First-principles data

Within LAK on r²SCAN geometries, a Ga atom (neighbours O at 1.83, 1.84, 1.85 and 1.88 Å; nearest metal Ga at 3.06 Å; 2.33 Å from the defect) at interstitial H (charge +1; as a hydroxyl; nearest metals Ga at 2.3 Å, In at 2.8 Å, In at 2.9 Å, In at 3.2 Å and In at 3.3 Å) in underdense amorphous InGaZnO4 of density 5.53 g/cm³ (remark: such values missed their lab check; a learned potential made the glass) is found to have a quadrupole coupling C_Q of ⁷¹Ga of 8.9 MHz and a field-gradient asymmetry η of 0.41.